Computed values

Crystal	Space group	Theory	Result
Y6C3I7	Cm, no. 8	PBE	volume 30.1 Å³/atom
Au3Si3P5	Cm, no. 8	r2SCAN+rVV10	density 5.92 g/cm³; cohesive energy 4.09 eV/atom
Ag44O15	P-42m, no. 111	r2SCAN	volume 17.6 Å³/atom
TlZnMoO4(OH)	Pnma, no. 62	r2SCAN	net moment 0.00 μB/atom